Calculations on the (11-20) surface of MgHfAs2 (space group R-3m) (11.4 Å film) with DFT (r2SCAN) (remark: doubtful: the gap is so narrow that the bands may be crossed or inverted) yield a calculated energy gap of 0.11 eV.
With DFT (r2SCAN), we obtain for Cu4Zn2Ge2S4TeSe3 (space group P1) a calculated energy gap of 0.19 eV.